Simulation summary

* HfZrCN in I-4m2: MS1 density of states within about 0.2 eV of the Fermi level 0.220 states/eV per atom
* orthorhombic GdO$_3$V(100) surface, 5.6 Å film: GGA-PBEsol (remark: not the ground state) density of states within about 0.2 eV of the Fermi level 1.123 states/eV per atom, spin polarisation near the Fermi level -3.69 %, largest spin moment on one atom 6.880 μB
* Co$_3$Zn(110) surface in P4/mmm, 3.6 Å film: DFT-LDA density of states within about 0.2 eV of the Fermi level 1.482 states/eV per atom, largest spin moment on one atom 1.702 μB
* AuGaZn$_2$(110) surface in P4/mmm, 4.9 Å film: r2SCAN+SOC density of states within about 0.2 eV of the Fermi level 0.294 states/eV per atom
* Fe2Co2Ni in I4mm, (100) surface, 3.7 Å film: HSEsol (remark: doubtful: the run may have ended in a false, metastable or unconverged electronic or spin state) density of states within about 0.2 eV of the Fermi level 0.269 states/eV per atom, spin polarisation near the Fermi level -8.55 %, largest spin moment on one atom 3.215 μB
* MgScNi in P-62m, (10-10) surface, 12.1 Å film: r2SCAN+rVV10 density of states within about 0.2 eV of the Fermi level 0.787 states/eV per atom
* AsBaSc(101) surface in P4/nmm, 15.9 Å film: GGA-PBEsol density of states within about 0.2 eV of the Fermi level 1.180 states/eV per atom
* tetragonal U2RuC2 in I4/mmm, tetragonal, (001) slab, 12.3 Å thick layer: GGA-PBEsol density of states within about 0.2 eV of the Fermi level 1.456 states/eV per atom, largest spin moment on one atom 0.814 μB
* CuIn$_2$Pd$_3$(101) surface in P4/mmm, 9.2 Å film: mBEEF density of states within about 0.2 eV of the Fermi level 0.414 states/eV per atom
* CuTa$_2$W, (110) slab, about 9 Å thick, with Rh for the outermost Cu: HSE density of states within about 0.2 eV of the Fermi level 0.651 states/eV per atom
* CuPt$_4$(101) surface in I4/m, 9.8 Å film: MS-B86bl density of states within about 0.2 eV of the Fermi level 1.417 states/eV per atom
* TaSn2PtSe8 in Pm, sheet, 1 layer: r2SCAN+rVV10 density of states within about 0.2 eV of the Fermi level 0.251 states/eV per atom